Computed values

HSE06 run on CaLa3Se4 in Pm-3m, No. 221, V_Se× (next to 6 La), 32-atom cell, μi = μi(pure element) (remark: doubtful: it includes the strain energy of another functional's geometry) finished: formation energy = 4.65 eV
MACE-MPA-0 (machine-learned potential) run on BaCdOSe in P63mc, No. 186, Cd_i×, 32-atom cell, μi = μi(pure element) finished: formation energy = 2.16 eV